Calculated properties

crystal; symmetry; system; method; result
NbMo3N4; C2/m; biaxially strained by -0.5% in the (010) plane; DFT (PBE); "maximum distance from Mo to its first-shell neighbors 2.218 Å; strain along the (010) plane normal 0.401 %"
W2MoSi6; C2/m; biaxially strained by -3% in the (001) plane; DFT (PBE); "maximum distance from Mo to its first-shell neighbors 2.608 Å; strain along the (001) plane normal 1.563 %"
Ta4WMo3N8; C2/m; +2.25% biaxial strain in the (010) plane; r2SCAN meta-GGA; "maximum distance from Mo to its first-shell neighbors 2.251 Å; strain along the (010) plane normal -1.832 %"
MoSeTe; P2_1/m; biaxially strained by +1.6% in the (001) plane; PBE+D3(BJ); "maximum distance from Mo to its first-shell neighbors 2.844 Å; strain along the (001) plane normal -2.484 %"
ordered W0.25Mo0.75Se2; Pmm2; biaxially strained by -2.4% in the (010) plane; rev-vdW-DF2; "maximum distance from Mo to its first-shell neighbors 2.527 Å; strain along the (010) plane normal 1.130 %"
TaMoS4; Pm; +1.2% biaxial strain in the (001) plane; PBE+D3(BJ); "maximum distance from Mo to its first-shell neighbors 2.429 Å; strain along the (001) plane normal -0.422 %"
ordered W0.5Mo0.5N; Pmma; -; r2SCAN meta-GGA; maximum distance from Mo to its first-shell neighbors 2.198 Å
ordered W0.5Mo0.5; Cmmm; -1.6% [001] uniaxial strain; DFT (PBE); "maximum distance from Mo to its first-shell neighbors 2.764 Å; mean ε_trans 0.503 %"
MoO3-II; -; +1% [010] uniaxial strain; rev-vdW-DF2; "maximum distance from Mo to its first-shell neighbors 1.958 Å; mean ε_trans -0.498 %"
TaMoGeSi3; Amm2; +0.75% biaxial strain in the (001) plane; DFT (PBEsol); "maximum distance from Mo to its first-shell neighbors 2.678 Å; strain along the (001) plane normal -0.308 %"
Mo3ReS7Te; Cm; +1.5% biaxial strain in the (100) plane; PBE+D3(BJ); "maximum distance from Mo to its first-shell neighbors 2.443 Å; strain along the (100) plane normal -0.768 %"
Mo3ReS8; Pmm2; biaxially strained by -3% in the (010) plane; r2SCAN+D3(BJ); "maximum distance from Mo to its first-shell neighbors 2.422 Å; strain along the (010) plane normal 1.589 %"
Mo4Re; C2/m; +0.5% biaxial strain in the (001) plane; DFT (PBEsol); "maximum distance from Mo to its first-shell neighbors 2.734 Å; strain along the (001) plane normal -0.501 %"
ordered W0.8Mo0.2N; Amm2; -1% [010] uniaxial strain; DFT (PBE); "maximum distance from Mo to its first-shell neighbors 2.241 Å; mean ε_trans 0.233 %"
CrMoO6; P2_1/m; biaxially strained by -1.5% in the (001) plane; rev-vdW-DF2; "maximum distance from Mo to its first-shell neighbors 1.906 Å; strain along the (001) plane normal 2.359 %"
TiMo3N4; P2/m; biaxially strained by +0.8% in the (001) plane; r2SCAN meta-GGA; "maximum distance from Mo to its first-shell neighbors 2.202 Å; strain along the (001) plane normal -0.385 %"